Computed values

When Tcᵢ in c-elemental silicon (lowest-energy configuration for each charge state) is calculated with hybrid DFT (HSE06) (remark: a charge isn't stable at this strain), the (0/-1) transition level above the valence band maximum under +2% biaxial (001) in-plane strain, for the lowest-energy orientation is 0.827 eV.